First-principles data

Formula; System; Method; Remark; Result
gas-phase formation of PtH2F4 and AlH2F from PtHF5 and AlH3 via ligand exchange; -; ωB97M-V//ωB97X-D3(BJ); "not checked against measurements; a species has a lower, rearranged form; strong spin-orbit coupling is left out"; "reaction enthalpy at 298 K -679.0 kJ/mol; Gibbs energy of reaction at 100 °C and 1 bar -684.3 kJ/mol; Gibbs energy of reaction at 200 °C and 1 bar -685.6 kJ/mol; Gibbs energy of reaction at 300 °C and 1 bar -686.9 kJ/mol; Gibbs energy of reaction at 400 °C and 1 bar -688.1 kJ/mol"
gas-phase Ir(hfac)(CO)2 + HCOOH ⟶ Ir(HCOO)(CO)2 + Hhfac; Hhfac: hexafluoroacetylacetone (enol), hfac: hexafluoroacetylacetonate; r2SCAN-D4//ωB97X-D3(BJ); the same calculation in ωB97M-V missed its lab check on transition metals' reaction enthalpies; reaction enthalpy at 298 K 54.0 kJ/mol